With r2SCAN, we obtain for orthorhombic InLu2Si2 (100) in Pbam a specific surface energy of 1.0 J/m2.
With G0W0 with spin-orbit coupling, we obtain for orthorhombic gallium(III) arsenate (GaAsO4) in Pnma a calculated electronic band gap of 5.5 eV.
Calculations on cubic In4As3P in P-43m with HSE06 yield a calculated electronic band gap of 0.7 eV.
Experimentally, V2O5 (Pmmn) has a formation enthalpy of -1600 kJ/mol (298 K). With r2SCAN+D4, we obtain for α-divanadium pentoxide a formation energy from the elements of -2.5 eV/atom.
Calculations on trigonal In3Te2 in P-3m1 with r2SCAN+rVV10 yield a B_0 of 28 GPa.
With r2SCAN, we obtain for triclinic BiSb2AsO6 in P-1 a net magnetic moment μ of 0.0 Bohr magnetons per atom.
Calculations on C15 Rh2La in Fd-3m with r2SCAN yield a formation energy from the elements of -0.7 eV/atom.
With PBEsol, we obtain for cubic Ni6ZrHf (110) in Fm-3m (NM calculation) a specific surface energy of 2.5 J/m2.
With r2SCAN+rVV10, we obtain for Mn2Ga2Se5 in P-3m1 a shear modulus of 22 GPa and an elastic modulus of 55 GPa.
With r2SCAN, we obtain for tetragonal La5Si4 in P4_12_12 (remark: the magnetic order is undecided) a net magnetic moment μ of 0.2 Bohr magnetons per atom.
Calculations on cubic In3YO6 in Ia-3 with HSE06 yield an average volume per atom of 14 Å3/atom.
Calculations on Ba5Pb3 in P63/mcm with r2SCAN+rVV10 yield a maximum on-site magnetic moment of 0.19 μB, a volume magnetization μ_0M of 0.05 T, an abs((N_↑ − N_↓)/(N_↑ + N_↓)) at E_F of 50 % and an E(lowest non-FM order) − E(FM) of 4.2 meV per magnetic atom.
Calculations on tetragonal B4AsP3 in I-42m with the study of doping limits (r2SCAN, against HSE06's band edges) yield a p-type pinning level E_pin − E_VBM of -0.96 eV and an n-type doping limit below the CBM of -0.39 eV.
Calculations on trigonal Hg4Hf3C2 (0001) in P-3m1 with r2SCAN yield a work function φ of 4.4 eV.
With r2SCAN, we obtain for orthorhombic CuLu (010) in Cmcm a work function φ of 3.3 eV.
With r2SCAN, we obtain for LaGdUO6 in C2/m a B_0 of 165 GPa.